Simulation summary

Q: What does r2SCAN+rVV10 with HSE06 band edges give for CsF(100) [Fm-3m]/Sc$_{2}$O$_{3}$(100) [Ia-3]?
A: The valence band step from Sc$_{2}$O$_{3}$ to CsF is -1.91 eV and the conduction band step from Sc$_{2}$O$_{3}$ to CsF is -0.247 eV.